PET-OMAD-S (machine-learned potential) predicts that Zn2SO (P-4m2) (remark: doubtful: the cell and its end members may not have kept one structure) has an energy of mixing from ZnS and ZnO in the F-43m structure of 90.54 meV/atom.